DFT results

InGaO3 in R3c; DFT (r2SCAN); calculated band gap: 2.13 eV; vs measured: InGaO3 (β-Ga2O3 type, C2/m): band gap 3.3 eV (approximate)